At the DFT (r2SCAN) level, Ca4AgSn3 (space group P4/mmm) shows an average Bader charge of Ca of 1.34 e, an average Bader charge of Ag of -0.99 e and an average Bader charge of Sn of -1.45 e. According to DFT (r2SCAN), KH2C10O8S4 (space group P-1) has a plasma frequency of 1.01 eV, an rms electron group velocity at E_F of 2.35 ×10⁵ m/s, a bulk resistivity × electron mean free path of 114 ×10⁻¹⁶ Ω m², a lowest plasma frequency ω_p of 0.02 eV, an ω_p,max of 1.74 eV and a resistivity scaling figure of merit ρλ for the best axis of 38.1 ×10⁻¹⁶ Ω m².